Simulation summary

With RPBE, we obtain for the (001) surface of Ti2BN (Pmmm) (slab: large) an E_ads(H) from RPBE of 0.07 eV.
Calculations on cubic LiMgRhSi (F-43m, no. 216) with r2SCAN yield a bulk modulus B0 of 114 GPa.
Calculations on cubic TlLa3O6 (Ia-3, no. 206) with r2SCAN yield a volume of 18 Å³/atom.
Calculations on gamma-InSe (R3m) with HSE06 with spin-orbit coupling yield a minimum direct gap minus fundamental gap from HSE06 with spin-orbit coupling of 0.00 eV and an Eg(HSE06) − Eg(HSE06+SOC) of 0.03 eV.
With HSE06, we obtain for Mg2CdZn2S5 (Pm) a theoretical minimum direct band gap of 3.17 eV.
With r2SCAN, we obtain for trigonal BaLa2GeS2 (P-3m1, no. 164) a ρ of 5.09 g/cm³, a signed distance to the hull of all other phases (positive above) of 35 meV atom⁻¹, a cohesive energy of 5.22 eV atom⁻¹ and a total DOS at the Fermi energy of 0.13 per eV per atom.
With r2SCAN+rVV10, we obtain for alpha-titanium phosphate (Ti(HPO4)2·H2O) a magnetic moment per atom of 0.0 μB/atom.
With r2SCAN, we obtain for orthorhombic Sc2Fe2RuAl (Cmcm, no. 63) (remark: the magnetic order is undecided) a largest atom-resolved magnetic moment of 2.64 Bohr magnetons, a magnetization of 0.00 T, an absolute spin polarisation at the Fermi level of 0.00 % and a min(E_non-FM) − EFM of -2 meV per magnetic atom.
Experiment gives Co2MnSn (Fm-3m) an ordered moment of 4 μB (L2_1, for Mn). Experiment gives Co2MnSn (Fm-3m) a saturation magnetisation of 0.993 T (298 K, effective magnetisation, includes small anisotropy contribution; 100 nm film, ferromagnetic resonance). With r2SCAN, we obtain for L21 Co2MnSn a largest atom-resolved magnetic moment of 3.40 Bohr magnetons, a magnetization of 1.15 T, an absolute spin polarisation at the Fermi level of 29 % and a min(E_non-FM) − EFM of 103 meV per magnetic atom.
Calculations on cubic Na2FeO4 (Fd-3m, no. 227) with r2SCAN+U yield a magnetic moment per atom of 0.0 μB/atom.
Calculations on tetragonal Zr30Ag5In12Ga (I422, no. 97) with r2SCAN yield a largest atom-resolved magnetic moment of 0.52 Bohr magnetons, a magnetization of 0.22 T, an absolute spin polarisation at the Fermi level of 23 % and a min(E_non-FM) − EFM of 9 meV per magnetic atom.
With r2SCAN, we obtain for the (010) surface of monoclinic Li3GdI6 (C2/m, no. 12) a surface energy γ of 0.1 J/m².
With PBEsol, we obtain for tetragonal La7Ni16 (I-42m, no. 121) a magnetic moment per atom of 0.0 μB/atom.
With r2SCAN+U, we obtain for triclinic W9PoO30 (P1, no. 1) a magnetic moment per atom of 0.0 μB/atom.
With learned potential, on a structure that it relaxed and DFT didn't, we obtain for the (100) surface of cubic Nb6CuTe (Pm-3, no. 200) a CO adsorption energy from a machine learning potential (structure relaxed with that potential, not DFT) of -2.79 eV.
Calculations on rhombohedral Li2Pb2TeSe2 (R-3m, no. 166) with r2SCAN+rVV10 yield a volume of 26 Å³/atom.